{"compound": "C28H26Mn2N4O10(110) surface", "space_group": "P-1", "system": "top layer H, then MnCH, from the bulk band edges", "method": "r²SCAN+rVV10", "electron affinity [eV]": 3.92}
{"compound": "1T-platinum disulfide", "system": "sulfur-site vacancy (V_S)", "method": "r²SCAN+rVV10 with HSE06 band edges", "unpaired electrons (charge 0)": 0.00, "unpaired electrons (charge -1)": 1}